First-principles data

We ran r2SCAN meta-GGA on CsZr2(PO4)3 in R-3c and found that its single-axis rms displacement u_rms (Cs, 0 K) is 0.049 Å, its single-axis rms displacement u_rms (Zr, 0 K) is 0.033 Å, its single-axis rms displacement u_rms (P, 0 K) is 0.039 Å and its single-axis rms displacement u_rms (O, 0 K) is 0.062 Å.
We ran r2SCAN+rVV10 and r2SCAN on BaSrMgAs2 in Cmc21 and found that its mean longitudinal optical phonon energy is 23 meV.
When orthorhombic BaSrMgAsP in No. 36 is calculated with r2SCAN+rVV10, the root-mean-square displacement of phosphorus atoms along a at 298 K is 0.085 Å, the √⟨u_b²⟩ of P at 298 K is 0.098 Å and the u_rms of P along c at 298 K is 0.117 Å.
We ran r2SCAN+U and HSE06 on AgNiO(AsO4) in P-1 and found that its highest infrared-active longitudinal optical mode frequency is 888 cm^-1.
We ran r2SCAN and r2SCAN+rVV10 on tetragonal Cd2SeS in No. 115 and found that its highest infrared-active longitudinal optical mode frequency is 284 cm^-1.
When monoclinic Ba2Co2ClF7 in No. 11 is calculated with r2SCAN+U, the vibrational free energy at 50 K is 39 meV per atom, the vibrational free energy at 100 K is 36 meV per atom, the vibrational free energy at 200 K is 20 meV per atom, the vibrational free energy at 298 K is -6 meV per atom, the vibrational free energy at 600 K is -126 meV per atom and the vibrational free energy at 1000 K is -345 meV per atom.
When tetrahedral lithium iron(III) oxide is calculated with r2SCAN+U, the root-mean-square displacement of lithium atoms along a at 298 K is 0.106 Å, the √⟨u_b²⟩ of Li at 298 K is 0.103 Å, the u_rms of Li along c at 298 K is 0.111 Å, the root-mean-square displacement of iron atoms along a at 298 K is 0.075 Å, the √⟨u_b²⟩ of Fe at 298 K is 0.078 Å and the u_rms of Fe along c at 298 K is 0.081 Å.
When monoclinic Ca2BiScO6 in No. 14 (300 K) is calculated with r2SCAN meta-GGA, the frequency at 50% cumulative lattice thermal conductivity for 100 nm grains is 76 cm^-1 and the frequency at 90% cumulative lattice thermal conductivity for 100 nm grains is 255 cm^-1.
When triclinic Sn5O2(PO4)2 in No. 2 is calculated with r2SCAN meta-GGA, the electronic contribution to the dielectric constant is 3.91, the ionic contribution to the dielectric constant is 6.10, the refraction index is 1.98, the birefringence magnitude is 0.081, the below-gap reflectance is 0.108 and the α_e is 35.0 Å³ per formula unit.
When orthorhombic BaLaON in No. 29 is calculated with HSE06 hybrid DFT, the electronic contribution to the dielectric constant is 4.53, the refraction index is 2.13, the birefringence magnitude is 0.083, the below-gap reflectance is 0.130 and the α_e is 12.1 Å³ per formula unit.
When K2Mo2O7 in P-1 is calculated with r2SCAN meta-GGA, the average on-site IFC (K) is 39 N/m, the average on-site IFC (Mo) is 870 N/m and the average on-site IFC (O) is 257 N/m.
When monoclinic Pr3Si2O7Cl3 in No. 4 (600 K) is calculated with r2SCAN meta-GGA, the lattice thermal conductivity along the a axis within a single 100 nm grain is 0.96 W/mK, the lattice thermal conductivity along the b axis within a single 100 nm grain is 0.77 W/mK and the c-axis κ_ph within one 100 nm crystallite is 0.92 W/mK.